[HISS] orthorhombic RbNa2Bi [Pmmn], (010) facet, 10.8 Å film: ionization potential = 3.01 eV
[r2SCAN] InGaB2As3Sb [P1]: mean nearest-neighbour (NN) distance of gallium for a coordination number of 4 = 2.505 Å
[PBEsol] tetragonal TaW2Mo2Si10 [I4/mmm], Sn substituting for Si (Sn_Si) (next to 5 Si, 1 Ta and 4 W), 10% Sn: near-Fermi-level density of states (DOS, window half-width ≈ 0.4 eV) = 0.207 states/eV per atom
[BEEF-vdW] tetragonal FeRh4ZnSnPb [I-4m2]: near-Fermi-level density of states (DOS, window half-width ≈ 0.4 eV) = 0.615 states/eV per atom, spin polarisation in the vicinity of the Fermi level = -50.86 %, largest atomic spin magnetic moment = 3.085 μB
[HISS] tetragonal TiWCo3Al3 [P-4m2], Ni substituting for Co (Ni_Co) (next to 4 Al, 4 Co and 4 W), 1 in 12: near-Fermi-level density of states (DOS, window half-width ≈ 0.4 eV) = 0.239 states/eV per atom, spin polarisation in the vicinity of the Fermi level = -20.15 %, M_tot per cell = 26.71 μB, largest atomic spin magnetic moment = 2.303 μB
[HSE06] monoclinic Co3Pt4Ni2 [C2/m]: net spin moment = 1.07 Bohr magnetons per atom
[r2SCAN] orthorhombic Cs2GeAs2 [Ibam], neutral Ge-on-As antisite defect (Ge_As), 30-atom cell: average outward relaxation of the first-neighbor shell around the defect = -0.008 Å, largest host-atom relaxation distance = 0.091 Å
[PET-OMat-S (machine-learned potential)] orthorhombic Ti2RuCoSi2 [Pmn2_1]: bulk modulus K = 183 GPa
[HSE06] Sc3PdO, (100) film, about 9 Å thick (on the ordered crystal's own axes), with Lu for the outermost Sc: work function φ = 2.74 eV
[N12] triclinic LaPd8In2 [P-1], (010) facet, 6.2 Å film: work function φ = 4.28 eV
[HISS+SOC] rhombohedral Rh3Ga2Al2 [R-3m], (0001) facet, 6.7 Å film (remark: doubtful: it includes the strain energy of another functional's geometry): surface energy per unit area = 1.38 J/m^2
[r2SCAN] hexagonal CoNiCu2 [P-6m2]: E_form = 0.08 eV atom⁻¹